r2SCAN predicts that Fe on C's site in 3C-SiC [F-43m] (neutral, Fe relaxed off the site, like an interstitial beside a vacancy) has a displacement of Fe from the lattice site of 1.16 Å. r2SCAN predicts that iron replacing gallium (Fe_Ga) in β-Ga₂O₃ (octahedral Ga site, charge +2, 3 unpaired electrons) has a displacement of Fe from the lattice site of 0.02 Å. r2SCAN predicts that iron replacing aluminum (Fe_Al) in zincblende AlAs (neutral, 5 unpaired electrons) has a displacement of Fe from the lattice site of 0.00 Å. r2SCAN predicts that iron replacing aluminum (Fe_Al) in wurtzite AlN (charge -1, 4 unpaired electrons) has a displacement of Fe from the lattice site of 0.02 Å.